Computed values

clean Rh(111), surface Rh atom (bonded to 9 Rh, and to C of the adsorbate; level with the adsorbate-free surface's top heavy atom; one of 6 alike) beside the adsorbed product of the step AlMe2* → AlMe* + Me* (earlier: AlMe3 monomer dissociates at its bond to Me), θ = 1.01 nm⁻²; PBEsol ΔSCF on r2SCAN+rVV10 geometries (remark: its lab check passed, but had no case like this; the product may have lower forms); BE(Rh 3d5/2) relative to the Fermi edge with single-line experimental calibration 306.96 eV; binding energy offset of the rhodium 3d5/2 photoemission peak from the substrate's own peak -0.26 eV